Crystal	Space group	Case	measured	Functional	Remark	Total magnetic moment per atom [μB per atom]
CaCoPtO$_6$	P312	-	-	PBEsol	-	0.31
NiPd	R-3m	on the lattice of NiCu	-	HSE06	-	0.65
MgAgAs-type ErPdSb	-	-	-	HSE03	-	1.00
MoVSe$_4$	P-6m2	-	-	mBEEF	-	0.17
Mn$_3$ZnC	Pm-3m	(110) in-plane biaxial strain of -1.2%	unstrained Mn3ZnC (cubic perovskite, Pm-3m): saturation moment per atom 0.942 μB (ferromagnetic cubic phase, extrapolated from 231 K)	HSE06	-	2.20
LiFe2Si	Fm-3m	-	-	PBEsol	-	0.59
Pd4Ni	I4/mmm	+2% uniaxial strain along [110]	-	r2SCAN-L	-	0.43
CsCl-type TiCo	-	-	-	HSE06	-	0.46
L12 Mn3Ge	Pm-3m	+1% biaxial strain in the (001) plane	unstrained Mn3Ge (D0_22, I4/mmm): saturation moment per atom 0.23 μB (298 K, composition Mn3.4Ge)	HSE06	-	3.22
CsCl-type CoSi	Pm-3m	-1.5% biaxial strain in the (001) plane	-	r2SCAN+SOC	-	0.42
AgMnInTe$_3$	P1	+3% (100) biaxial strain, out-of-plane dimension fixed	-	PBEsol	-	0.00
NbVF$_6$	I4/mmm	-	-	OFR2	-	0.00
Ru$_2$Co$_2$PtNi	P4/mmm	-	-	PBEsol	-	0.58
MnNi	P4/mmm	constrained to the MnCu lattice	-	WC	-	0.00
CoPt$_2$Ni	P4/mmm	-	-	MS0	doubtful: the cell isn't fully relaxed	0.95
Nb3Co2Al3	P-62m	on the lattice of Nb3Co2In3	-	PBEsol+SOC	-	0.24
IrMnTe$_4$	P2/m	-	-	rVV10	-	0.48
L12 FePt$_3$	Pm-3m	(001) in-plane biaxial strain of -0.8%	unstrained FePt3 (disordered fcc, Fm-3m): saturation moment per atom 1 μB (disordered by cold working, low temperature)	r2SCAN	not the ground state	1.18
LuCoC	P4$_2$/mmc	-	-	rev-vdW-DF2	-	0.13
MnGe	P6/mmm	-	MnGe (B20, P213): saturation moment per atom 0.95 μB (in a saturating field, 5 K, approximate; field-induced technical saturation above about 13 T, helimagnet, magnetization curves)	PBEsol	-	0.89
NiZrF$_6$	Fm-3m	(001) in-plane biaxial strain of -1.5%	-	AM05	-	0.25
V$_3$ZrS$_5$Te$_3$	P3m1	constrained to the Hf$_3$ZrS$_5$Te$_3$ lattice	-	BEEF-vdW	-	0.29
MoCu4Al3	P4/mmm	on the lattice of MoRu4Al3	-	PBEsol	-	0.06
Mg$_2$LaGdSc$_4$Pt$_4$	C2/m	-	-	HSE12s	-	0.62